- Ag2GeS3 (#36), point defect Cl_S, site 8b at 0.16 0.2 0.39: r2SCAN with HSE06 band edges (remark: further charges may be stable) ZPL position for hole capture by a center of charge -1 1.18 eV, d_FC (hole capture, initial charge state -1) 0.51 eV, mean phonon energy ħω for hole capture at q = -1 19 meV, Huang–Rhys factor S (lower bound, hole capture, q = -1) 26.7, classical nonradiative hole-trapping barrier (defect charge -1 before capture) 0.22 eV, luminescence band maximum for radiative capture of a hole by the defect with charge -1 0.67 eV